Calculated properties

At the r2SCAN+rVV10 level, Al0.62Si0.38O1.69 glass (remark: a learned potential made the glass) shows an average Born dynamical charge of aluminum of 2.77 e, an average Born dynamical charge of oxygen of -1.73 e and an average Born dynamical charge of silicon of 3.17 e.